First-principles data

formula & space group & system & method & remark & result \\
\hline
non-crystalline HfO2 carrying 6.7 OH per nm² of surface & - & surface Hf atom (bonded to 6 O, and to S of the adsorbate; 3.3 Å below the adsorbate-free surface's top heavy atom) beside intact adsorbed HexSH, coverage 0.84 × 10¹⁴ cm⁻² & PBEsol ΔSCF on r²SCAN+rVV10 geometries & its lab check passed, but had no case like this; one small patch, and a learned potential made the glass; less sure for a transition metal in a compound & Hf 4f7/2 BE shift from the substrate signal 0.16 eV \\
bixbyite In2O3 & Ia-3, #206 & Zn_In, charge 0, spin 1/2, on the In site with 6 O at a mean 2.19 Å, about C2 symmetry, nucleus: In with 6 O at 2.12 to 2.24 Å, 4.93 Å from the atom with the most spin, mean of 2 alike & DFT-HSE06 & a lower, rearranged state exists; the isotropic part lacks core polarization & ¹¹⁵In isotropic hyperfine constant -15.8 MHz; ¹¹⁵In dipolar hyperfine coupling T (A∥ = A_iso + 2T) 0.55 MHz \\
amorphous In-Ga mixed oxide with a molar In-to-Ga ratio of 1:5 & - & Ga atom (bonded to 5 O at 1.85 to 2.19 Å), quenched structure 1, no defects & HSE06 on r²SCAN geometries & such values missed their lab check; a learned potential made the glass & ⁷¹Ga quadrupole coupling constant (C_Q) 12.8 MHz \\
non-crystalline SiO2 with 4.1 surface OH groups per square nanometer & - & reaction O-H* + MoOF4 → O-MoF4(OH)*, surface cell area 1.45 nm², p = 10 Pa & transition-state theory on optB88-vdW//r²SCAN+rVV10 & r2SCAN+rVV10 missed its lab check on sticking probabilities; one patch of a glass that a learned potential made; the product can fall back, so it assumes a further step that takes 1 s; the slab has a lower form; with estimated vibrations & log10 of the net rate per site in s⁻¹ at 150 °C, ignoring competing reactions -9.0; log10 of the net rate per site in s⁻¹ at 250 °C, ignoring competing reactions -9.9; log10 of the net rate per site in s⁻¹ at 350 °C, ignoring competing reactions -10.6; log10 of the net rate per site in s⁻¹ at 450 °C, ignoring competing reactions -11.1 \\
gaseous GeO(OH) & - & name: hydroxooxogermanium & ωB97X-D3(BJ) & - & Hirshfeld charge q(Ge) 0.50 e; net Hirshfeld charge on the single-atom oxygen ligand of the central germanium -0.36 e; charge on the hydroxy group from Hirshfeld population analysis -0.14 e; Hirshfeld spin population on the Ge atom 0.39; spin population (Hirshfeld) of the terminal oxygen attached to the central germanium 0.52; sum of Hirshfeld spin populations on O and H of the hydroxo ligand 0.09 \\
bare (111)-oriented aluminum surface & - & W atom (in F5W; bonded to 5 F, and to 2 Al of the surface) of reacted WF6 (split into F5W (on Al) and F (on Al)), coverage 0.91 × 10¹⁴ cm⁻² & r²SCAN ΔSCF on r²SCAN+rVV10 geometries & not checked against measurements; other products may be lower; less sure for a transition metal in a compound & tungsten 4f7/2 core-electron binding energy shift (ΔCEBE) from W bonded to 6 F in gaseous WF6, after addition of the work function of the surface without adsorbate -8.81 eV; W 4f7/2 binding-energy shift excluding final-state relaxation, with the pre-adsorption surface work function added (reference: W bonded to 6 F in gas-phase WF6) -4.14 eV; screening contribution to the W 4f7/2 binding energy shift with respect to W bound to 6 F in gaseous WF6, with the work function of the adsorbate-free surface added -4.67 eV \\
2L PtS2 with antiparallel AbC-AcB stacking order & - & compressive normal stress of 2 GPa across the layers, letters run bottom to top, capital letters denote anions & rev-vdW-DF2 & not checked against measurements; sensitive to the choice of valence shells & interlayer gap Δz between the interfacial atomic planes 2.579 Å \\
the aqueous cleavage of the Si-Br bond of SiH3-Br by water & - & 3 further explicit waters, in pure water, associative path & PBE0-D3(BJ)/SMD//B3LYP-D4 & this method missed its lab check & ΔG(separated reactants → reactant complex) at 25 °C 19.8 kJ mol⁻¹; ΔG(INT) vs. separated reactants (adduct, 25 °C) 4.5 kJ mol⁻¹; Gibbs free energy of TS2 (Si–Br bond cleavage with H transfer) relative to the separated reactants at 25 °C 10.2 kJ mol⁻¹; Gibbs free energy of the product complex relative to the separated reactants at 25 °C -25.6 kJ mol⁻¹ \\
isolated MgO(100) slab of 8 cation planes built from the B1 (Fm-3m) phase & - & 2×2 slab, coverage of 2 H2O per 35 Å² on each face & one-shot HSE06 on r²SCAN+rVV10 orbitals and geometries & the same calculation in r2SCAN+rVV10 missed its lab check & E_surf (mean of both faces, relative to the crystal and free H2O at 0 K) 0.47 J m⁻²; adsorption energy per H2O relative to the bare film (negative if favorable) -0.556 eV \\
ScCu2Si2 & I4/mmm & - & RPBE + Boltzmann transport & the same calculation in r2SCAN missed its lab check & phonon-limited electron mean free path at 295 K along the a axis, calculated as ρλ divided by the phonon-limited resistivity 18.2 nm; electron mean free path λ along c at 295 K, from the ρλ product and the phonon-limited resistivity 16.0 nm; current-weighted average electronic mean free path in the a direction at 295 K 19.3 nm; current-weighted electron MFP along c at 295 K 16.3 nm \\
reaction Ti(CH3CH(CH3)O)* → Ti(CH3C(CH3)O)* + H* on Si-terminated C49-TiSi2(021) (axes a < c < b) & - & - & rev-vdW-DF2 & the barrier may be too low, as DFT didn't follow the whole path & length of the breaking C-H bond in the transition state 2.03 Å; absolute value of the transition-state imaginary frequency, frozen slab 34 1/cm; Bader charge on the adsorbate in the transition state (net) 0.68 e; zero-point energy correction to the forward activation energy -0.19 eV \\
the gas-phase ligand exchange Co(CH2CHCH2)(CO)3 + Al(CH3)2Cl → CoCl(CO)3 + Al(CH2CHCH2)(CH3)2 & - & - & ωB97X-D3(BJ) & - & 298 K reaction entropy at 1 bar 41.6 J/(mol K); change in zero-point energy on reaction -10.6 kJ mol⁻¹ \\
Co & P63/mmc, #194 & Cr substituting for Co at the basal ⟨a⟩ edge dislocation, 1/3⟨11-20⟩(0001) slip system, line direction ξ = ⟨1-100⟩, 1 defect per 8.7 Å of line length & RPBE & the same calculation in r2SCAN missed its lab check in other metals; only the best place tried, as it's hardly bound or is repelled & defect–dislocation binding energy, positive for attraction -0.01 eV \\
gaseous Hf(SH)3 & - & name: tris(sulfanyl)hafnium & ωB97M-V without VV10//ωB97X-D3(BJ) & not checked against measurements & mean electronic polarisability at zero frequency 16.7 Å^3 \\
H-passivated Si(100)-2×1 with each dimer atom bonded to one H & - & SiH3(NSi2H6) adsorbed, supercell area of 1.18 nm² & rev-vdW-DF2//r²SCAN+rVV10 & not checked against measurements & molecular E_ads, negative for exothermic adsorption -0.44 eV \\
the gas-phase dissociative electron attachment e⁻ + SiF(NMe2) → Si(NMe2)⁻ + F & - & - & PBE0-D3(BJ)//ωB97X-D3(BJ) & not checked against measurements; a ground state's spin is unsure & thermochemical threshold Eth(0 K) 5.88 eV \\
Si-terminated NbSi2(10-12) surface with one Si atom at 0.4 Å depth replaced by S & - & - & rev-vdW-DF2 & - & z(S) − z(top atoms of clean surface) -0.29 Å; S off-centering distance 0.24 Å; d_min(S–Nb) 2.57 Å; d_min(S–Si) 2.62 Å; Bader charge on S -0.91 e; largest host-lattice atomic displacement u_max 0.08 Å \\
W (110), bare & - & reaction HfCp(NMe2)3 → C11H22HfN3* + H* (by C-H scission; HfCp(NMe2)3 = (cyclopentadienyl)tris(dimethylamido)hafnium) at a full inhibitor layer of N,N-dimethylaniline (bound by PhNMe2 → C8H10N* + ½ H2; 2.0 per nm²), less one molecule per cell,, surface cell area 1.48 nm², p = 10 Pa & transition-state theory on r²SCAN+rVV10 & not checked against measurements; with estimated vibrations & Arrhenius activation energy for reaction from the adsorbed state (250 °C) 0.62 eV; lg(A/s⁻¹) for the forward reaction of the adsorbed reactant, T = 250 °C 13.1; log10 of the rate constant from the adsorbed state in s⁻¹ at 250 °C 7.2; log10 of the rate constant of the reverse reaction in s⁻¹ at 250 °C 1.2; log10 of the fraction of impinging molecules that react at 250 °C 0.0 \\
Mo(CH2CHCHCH2)2 adsorbate on Mo(110) & - & - & r²SCAN+rVV10//rev-vdW-DF2 & the same calculation in rev-vdW-DF2 missed its lab check & formation energy, ΔE_form, using solid Mo, CH4 gas and H2 gas as references 5.47 eV \\
0.25 ML O(hcp)/Ru(0001)-(2×2) & - & Cl atom (in Cl3MoO; bonded to Mo) of reacted MoOCl4 (split into Cl3MoO (on O and Ru) and Cl (on Ru)), coverage 0.99 × 10¹⁴ cm⁻² & r²SCAN+rVV10 & other products may be lower & d_Cl-Mo 2.30 Å; height z (z = 0 at the top heavy atom of the adsorbate-free surface) 3.2 Å \\
amorphous indium gallium zinc oxide with an atomic ratio of In:Ga:Zn = 4:1:1 & - & O atom (bonded to 2 In and 2 Zn; 2.46 Å from the defect) at an O vacancy (charge +2; the missing O was bonded to 2 In and 2 Zn; nearest metals In at 2.0 Å, Zn at 2.4 Å, In at 2.7 Å, Zn at 2.8 Å and In at 3.4 Å) & DFT-r2SCAN & not checked against measurements; a learned potential made the glass; includes a lasting rearrangement of the glass; without the cell's charged background, about 0.2 eV higher per unit of positive charge; with the core hole its sign may differ & O 1s XPS binding energy shift (initial-state approximation) referenced to the mean of all O sites in the defect-free film 0.08 eV; O 1s binding energy shift in the initial-state approximation, relative to the same atom without the defect 0.56 eV \\
the gas-phase ion-pair formation e⁻ + TiCl3(NCO) → TiCl3⁺ + NCO⁻ + e⁻ & - & - & ωB97M-V//ωB97X-D3(BJ) & not checked against measurements & thermochemical threshold Eth(0 K) 9.45 eV \\
first transition state in the aqueous oxidation of the Si-Si bond of SiH2(OH)-Si(OH)3 (a cluster model of silicon) by peracetic acid & - & 3 further explicit waters, etchant at 1 mol/L, multistep oxidation; at this point: Si-O forms & B3LYP-D4/C-PCM & - & Si-Si bond distance (bond to the leaving group) 2.348 Å; magnitude of the imaginary vibrational frequency 91 1/cm \\
clean RuAl(110) surface & - & Si atom (bonded to 3 C and Cl) of intact adsorbed SiMe3Cl, coverage 1.00 × 10¹⁴ cm⁻² & r²SCAN ΔSCF on r²SCAN+rVV10 geometries & not checked against measurements; at best metastable, as a reacted form is lower & initial-state part of the Si 2p3/2 shift (relative to Si bonded to 3 C and Cl in gaseous SiMe3Cl, after adding the adsorbate-free surface's work function) 1.19 eV \\
SiH2I2 adsorbed on hydroxylated anatase TiO2(001), with 4.7 terminal OH per nm² & - & coverage 0.78 per nm², intact & r²SCAN+rVV10 & the real surface's reconstruction is left out; at best metastable, as a reacted form is lower in r2SCAN+rVV10 & Bader net charge on the adsorbed molecule or its fragments 0.07 e; VL shift upon adsorption -0.15 eV \\
amorphous indium gallium zinc oxide with an atomic ratio of In:Ga:Zn = 1:2:1 & - & Zn atom (bonded to 4 O; 3.85 Å from the defect) at an O vacancy (charge 0; the missing O was bonded to 1 In and 2 Ga; nearest metals In at 1.6 Å, Ga at 1.7 Å, Ga at 2.1 Å, Ga at 3.5 Å and Ga at 3.7 Å) & LAK on r²SCAN geometries & such values missed their lab check; a learned potential made the glass & electric quadrupole interaction constant C_Q(⁶⁷Zn) 31.4 MHz \\
CdS & F-43m & slip by 1/6[11-2] on (111), in the glide set & LDA on r²SCAN geometries & not checked against measurements & unstable stacking fault energy γ_usf with relaxation only normal to the slip plane 702 mJ/m²; γ-surface energy at the full slip vector, atoms relaxed only perpendicular to the slip plane -1.5 mJ/m² \\
elementary step SiH3I* + * → SiH2I* + H* on CoSi2(111) with Si termination & - & - & RPBE//rev-vdW-DF2 & not checked against measurements & ΔrE for separately adsorbed species -0.91 eV \\
gas-phase reaction Si(nPr)(OMe)3 + H2O → Si(nPr)(OH)(OMe)2 + MeOH & - & - & transition-state theory on r²SCAN-D4//PBE0-D3(BJ) & not checked against measurements; the barrier from the reactants' complex may be much higher & lg(k′/s⁻¹) at 200 °C and 100 Pa coreactant partial pressure, pseudo-first-order -8.7; lg(k′/s⁻¹) at 300 °C and 100 Pa coreactant partial pressure, pseudo-first-order -6.9; lg(k′/s⁻¹) at 400 °C and 100 Pa coreactant partial pressure, pseudo-first-order -5.6 \\
bare Ru(0001) versus amorphous HfO2 with 6.7 OH per nm² & - & initial uptake of (cyclopentadienyl)tris(dimethylamido)hafnium after the inhibitor benzaldehyde (100 Pa; a layer with a one-molecule gap in each cell wherever it stays), precursor at 10 Pa & transition-state theory on rev-vdW-DF2//r²SCAN+rVV10 (no better than guessing on published processes) & this method missed its lab check on sticking probabilities; first steps on ideal surfaces, not a film's selectivity; one patch of a glass that a learned potential made; this approach missed its lab check on selectivity; uptake on Ru(0001) may be too high & log10 of the ratio of the uptake rate on Ru(0001) to that on HfO2 at 150 °C -6.3; log10 of the ratio of the uptake rate on Ru(0001) to that on HfO2 at 250 °C -7.2; log10 of the ratio of the uptake rate on Ru(0001) to that on HfO2 at 350 °C -7.4 \\
interstitial fluorine in amorphous indium gallium zinc oxide (In:Ga:Zn = 1:1:2) & - & charge state -1, fluoride ion, bond lengths F–Ga 2.05 Å and F–In 2.15 Å & DFT-r2SCAN & a learned potential made the glass & highest harmonic vibrational frequency of the defect atoms (host fixed) 379 1/cm; net charge on that F (Bader partitioning) -0.80 e \\
β-Ga2O3:F (C2/m, [F] = 9.5×10²⁰ cm⁻³, on 1.67% of O sites) & - & neutral dopant in a periodic supercell, site coordinated by 3 Ga (1 tetrahedral), undoped r2SCAN lattice parameters, Cs site symmetry, without SOC & TASK on r²SCAN geometries & not checked against measurements; another form is close in energy, and other methods may prefer it & EF − EC (undoped host with the same number of electrons in jellium) 0.976 eV \\